Computed values

compound, symmetry, system, method, atomic volume [Å3/atom]
tetragonal Rh6CuNiAl4, I4/mmm, -, DFT-PBEsol, 13
rhombohedral CdHgBe5S7, R3m, -, PET-OMAD-S+D3(BJ) (machine-learned potential), 16
cubic Sc3InN4, Pm-3m, under an applied pressure of 5 GPa, MACE-MPA-0 (machine-learned potential), 12
trigonal HfZrInN, P-3m1, -, r²SCAN+D3(BJ)-ATM, 17
rhombohedral CdPbO3, R-3, -, SevenNet-0 (machine-learned potential), 15
cubic Ba3InO, Pm-3m, -, TM, 33
Cu3SbTe4, C2/m, -, MS0, 23
monoclinic Sc2Si2Se7, C2/m, -, AM05, 26
hexagonal TaNiGe, P6_3mc, -, r²SCAN+rVV10, 14
tetragonal InGaAl2Sb4, P-4m2, -, DFT-PBEsol, 30
monoclinic Mg2BeHgZn2S6, C2, -, optPBE-vdW, 21
zinc blende germanium carbide, F-43m, -, DFT (LDA), 12
tetragonal Ca2AgZn, P4/mmm, -, optB88-vdW, 25
cubic Y3InN, Pm-3m, -, BEEF-vdW, 22
Zn2Cd2SSe2Te, Amm2, -, DFT (LDA), 25
Mn2OsSi, Pmmm, -1.2% biaxial strain in the (100) plane, MACE-MPA-0 (machine-learned potential), 12